Computed values

r2SCAN+rVV10 gives one N2 molecule in Ga2O3 in non-crystalline form (at one cell's bottleneck, in a ring of 6 Ga and 6 O atoms, centred 1.16 Å from the nearest atom of the undisturbed glass, closest contact N to O 2.31 Å, at the transition state) (remark: a learned potential made the glass; bonds of the glass change; for the intact gas, which may also react with the glass; a lower path may be missing) a net charge of the molecule from Bader analysis of -0.14 e, a bond length of the molecule of 1.119 Å, a largest shift in position of a host atom of 1.26 Å and a glass strain energy of 2.77 eV.

r2SCAN+rVV10 predicts that one H2O molecule in MgAl2O4 in non-crystalline form (static structure, most stable location in one simulation box, center-to-nearest-atom distance in undisturbed glass: 1.96 Å, shortest contact: H···O 1.49 Å) (remark: a learned potential made the glass; for the intact gas, which may also react with the glass) has a net charge of the molecule from Bader analysis of -0.07 e, a maximum intramolecular bond distance of 1.007 Å, a largest shift in position of a host atom of 0.40 Å and a glass strain energy of 1.00 eV.

r2SCAN+rVV10 gives one N2 molecule in GeSe in non-crystalline form (static structure, most stable location in one simulation box, center-to-nearest-atom distance in undisturbed glass: 3.33 Å, shortest contact: N···Ge 3.27 Å) (remark: a learned potential made the glass) a net charge of the molecule from Bader analysis of -0.06 e, a bond length of the molecule of 1.113 Å, a largest shift in position of a host atom of 0.18 Å and a glass strain energy of 0.02 eV.

r2SCAN+rVV10 gives one HCl molecule in GeSe2 in non-crystalline form (static structure, most stable location in one simulation box, center-to-nearest-atom distance in undisturbed glass: 3.3 Å, shortest contact: H···Se 2.26 Å) (remark: a learned potential made the glass) a net charge of the molecule from Bader analysis of -0.08 e, a bond length of the molecule of 1.323 Å, a largest shift in position of a host atom of 0.24 Å and a glass strain energy of 0.04 eV.

r2SCAN+rVV10 gives one H2O molecule in Nb2O5 in non-crystalline form (static structure, most stable location in one simulation box, center-to-nearest-atom distance in undisturbed glass: 2.37 Å, shortest contact: H···O 1.82 Å) (remark: a learned potential made the glass; for the intact gas, which may also react with the glass) a net charge of the molecule from Bader analysis of 0.06 e, a maximum intramolecular bond distance of 0.987 Å, a largest shift in position of a host atom of 0.18 Å and a glass strain energy of 0.49 eV.

r2SCAN+rVV10 gives one NO molecule in porous OSG (SiCOH) network of composition Si27C18O45H54 with three Si atoms for every two methyl groups (saddle point at a single cell's diffusion bottleneck, whose center is 2.66 Å from the closest atom of the guest-free glass, closest contact d(N–H) = 2.71 Å) (remark: the glass is a bond-switching model; the search can miss sites where the gas takes an electron or reacts; the top is approximate, as no saddle converged) a net charge of the molecule from Bader analysis of -0.01 e, an on-molecule spin as a fraction of the free-molecule spin (S/S_free) of 0.99, a bond length of the molecule of 1.165 Å, a largest shift in position of a host atom of 0.25 Å and a glass strain energy of 0.01 eV.